Calculated properties

When an O atom (bonded to 2 In and 2 Zn; 3.68 Å from the defect) at an O vacancy with one H 3.5 Å away (charge -1; as H on metal; the missing O was bonded to 1 In and 3 Zn; the metals nearest to the vacant site are Zn at 1.5 Å, Zn at 2.0 Å, Zn at 2.1 Å, In at 2.1 Å and In at 3.5 Å) in amorphous In-Zn-O with In:Zn = 1:3 is calculated with r²SCAN (remark: such values missed their lab check; a learned potential made the glass; it may ionize in a larger cell; metals trap two of the electrons, and in HSE06 such forms are almost never as stable as charge +1; the sign means little, as η is near 1), the electric quadrupole coupling constant C_Q of the O-17 nucleus is -1.94 MHz and the asymmetry η_Q of the quadrupole coupling tensor is 0.92.